| crystal | symmetry | functional | result | measured |
|---|---|---|---|---|
| Ba2SeBr2 | R-3m | HSE06 | computed direct gap E_g^dir 4.26 eV; computed band gap including spin-orbit coupling 3.93 eV; computed E_g^dir (with SOC) 4.15 eV | - |
| rhombohedral Rb₂ZrTe₃O₁₂ | R-3m | HSE06 | computed direct gap E_g^dir 4.03 eV; computed band gap including spin-orbit coupling 3.56 eV; computed E_g^dir (with SOC) 4.03 eV | - |
| monoclinic NbS₂Cl₂ | C2/m | HSE06 | computed direct gap E_g^dir 2.40 eV; computed band gap including spin-orbit coupling 2.40 eV | band gap = 1.89 eV (single crystal, 298 K, indirect, optical absorption) |
| Ra2ScOsO6 | Fm-3m | HSE06 | computed direct gap E_g^dir 1.95 eV | - |